Compound  Case  Functional  Remark  Result
gaseous SiCl3(OCH2CF3)  name: trichloro(2,2,2-trifluoroethoxy)silane  ωB97M-V//ωB97X-D3(BJ)  not checked against measurements  VIE 11.83 eV; adiabatic IE 10.96 eV; adiabatic electron affinity 0.68 eV; vertical detachment energy (VDE) of the anion 2.85 eV
gaseous Li(O2CH)  name: (formato)lithium  CCSD(T)//ωB97X-D3(BJ)  not checked against measurements  VIE 10.54 eV; adiabatic ionization energy (rearranged cation) 9.41 eV
gaseous MnH(CO)4  name: tetracarbonylhydridomanganese  ωB97M-V//ωB97X-D3(BJ)  not checked against measurements  VIE 8.56 eV; vertical detachment energy (VDE) of the anion 2.29 eV
gaseous HfF(NH2)  name: amidofluorohafnium  CCSD(T)//ωB97X-D3(BJ)  not checked against measurements; the spin-orbit correction may lower a closed shell slightly too much  VIE 7.34 eV; adiabatic IE 7.10 eV; vertical electron affinity 0.26 eV; adiabatic electron affinity 0.37 eV
gaseous Mo(PMe3)  name: (trimethylphosphine)molybdenum  ωB97M-V//ωB97X-D3(BJ)  not checked against measurements; a ground state's spin is unsure  VIE 4.93 eV; adiabatic IE 4.87 eV; vertical electron affinity 0.17 eV; adiabatic electron affinity 0.19 eV
gaseous Si(OH)2(OEt)  name: ethoxodihydroxosilicon  ωB97M-V//ωB97X-D3(BJ)  not checked against measurements  VIE 7.79 eV; adiabatic IE 6.24 eV; vertical electron affinity 0.67 eV; adiabatic electron affinity 1.50 eV; vertical detachment energy (VDE) of the anion 2.43 eV
gaseous WI  name: tungsten monoiodide  CCSD(T)//ωB97X-D3(BJ)  not checked against measurements; includes a large, rough spin-orbit shift  VIE 7.59 eV; adiabatic IE 7.55 eV
gaseous RuCpH(CO)2  name: dicarbonyl(cyclopentadienyl)hydridoruthenium  ωB97M-V//ωB97X-D3(BJ)  not checked against measurements  VIE 8.37 eV; adiabatic IE 7.73 eV
gaseous AlMe3(NCMe)  name: (acetonitrile)trimethylaluminium  CCSD(T)//ωB97X-D3(BJ)  not checked against measurements  VIE 8.81 eV; adiabatic IE 7.75 eV; adiabatic electron affinity 0.46 eV; vertical detachment energy (VDE) of the anion 1.77 eV
gaseous SiMe2(OSiMe3)  name: dimethyl(trimethylsiloxo)silicon  B2GP-PLYP-D3(BJ)//ωB97X-D3(BJ)  not checked against measurements  VIE 7.05 eV; adiabatic IE 5.72 eV; vertical electron affinity 0.25 eV; adiabatic electron affinity 0.96 eV; vertical detachment energy (VDE) of the anion 1.64 eV
gaseous NF2  name: nitrogen difluoride  PBE0-D3(BJ)//ωB97X-D3(BJ)  not checked against measurements  VIE 12.24 eV; adiabatic IE 11.70 eV; vertical electron affinity 0.28 eV; adiabatic electron affinity 0.82 eV; vertical detachment energy (VDE) of the anion 1.42 eV
gaseous Ru(Me-amd)(CO)2  name: dicarbonyl(N,N'-dimethylacetamidinato)ruthenium  B2GP-PLYP-D3(BJ)//ωB97X-D3(BJ)  not checked against measurements  VIE 7.53 eV; vertical electron affinity 1.93 eV; adiabatic electron affinity 2.15 eV; vertical detachment energy (VDE) of the anion 2.31 eV
gaseous InF(OH)2  name: fluorodihydroxoindium  ωB97M-V//ωB97X-D3(BJ)  not checked against measurements  VIE 11.82 eV; adiabatic IE 10.68 eV; vertical electron affinity 0.60 eV; adiabatic electron affinity 1.64 eV; vertical detachment energy (VDE) of the anion 2.83 eV
gaseous HfCp2Br2  name: dibromobis(cyclopentadienyl)hafnium  r²SCAN-D4//ωB97X-D3(BJ)  not checked against measurements  VIE 8.02 eV; adiabatic IE 7.89 eV; vertical electron affinity 0.43 eV; adiabatic electron affinity 0.86 eV; vertical detachment energy (VDE) of the anion 1.10 eV
gaseous InMe2(SH)  name: dimethyl(sulfanyl)indium  PBE0-D3(BJ)//ωB97X-D3(BJ)  not checked against measurements  VIE 9.12 eV; adiabatic IE 8.49 eV; adiabatic electron affinity 0.61 eV; vertical detachment energy (VDE) of the anion 1.42 eV
gaseous Pt(OAc)  name: (acetato)platinum  r²SCAN-D4//ωB97X-D3(BJ)  not checked against measurements  VIE 8.42 eV; adiabatic IE 7.95 eV; vertical electron affinity 1.67 eV; EA_ad (rearranged anion structure) 2.18 eV; vertical detachment energy of the rearranged anion 2.76 eV
gaseous HNiPr2  name: diisopropylamine  B2GP-PLYP-D3(BJ)//ωB97X-D3(BJ)  -  VIE 8.41 eV; adiabatic IE 7.70 eV
gaseous CoCp(CO)(N2)  name: carbonyl(cyclopentadienyl)(dinitrogen)cobalt  B2GP-PLYP-D3(BJ)//ωB97X-D3(BJ)  the double hybrid and the other functionals disagree; a ground state's spin is unsure; an electronic state is unsure  VIE 7.89 eV
gaseous CI3  name: triiodomethyl radical  PBE0-D3(BJ)//ωB97X-D3(BJ)  not checked against measurements  VIE 7.49 eV; vertical electron affinity 1.25 eV; adiabatic electron affinity 2.32 eV; vertical detachment energy (VDE) of the anion 3.04 eV
gaseous Pb(OH)2  name: dihydroxolead  PBE0-D3(BJ)//ωB97X-D3(BJ)  not checked against measurements  VIE 9.83 eV; adiabatic IE 9.35 eV; vertical electron affinity 0.50 eV; adiabatic electron affinity 0.74 eV; vertical detachment energy (VDE) of the anion 1.01 eV
gaseous SbH2(SiH3)  name: dihydrido(silyl)antimony  CCSD(T)//ωB97X-D3(BJ)  not checked against measurements  VIE 9.24 eV; adiabatic IE 8.54 eV
gaseous Sb(vinyl)2  name: divinylantimony  r²SCAN-D4//ωB97X-D3(BJ)  not checked against measurements  VIE 7.26 eV; adiabatic IE 7.27 eV; vertical electron affinity 1.20 eV; adiabatic electron affinity 1.34 eV; vertical detachment energy (VDE) of the anion 1.32 eV
gaseous GeCl4(NMe3)  name: tetrachloro(trimethylamine)germanium  r²SCAN-D4//ωB97X-D3(BJ)  not checked against measurements  VIE 9.67 eV; adiabatic ionisation energy (cation relaxes to weakly associated fragments) 7.41 eV; vertical electron affinity 0.84 eV; electron affinity (adiabatic, anion in loosely held pieces) 2.15 eV; vertical detachment energy of the anion (weakly bound fragments) 3.12 eV
gaseous Ni(CO)2(PF3)  name: dicarbonyl(trifluorophosphine)nickel  r²SCAN-D4//ωB97X-D3(BJ)  not checked against measurements; the double hybrid and the other functionals disagree  VIE 8.98 eV; adiabatic IE 8.47 eV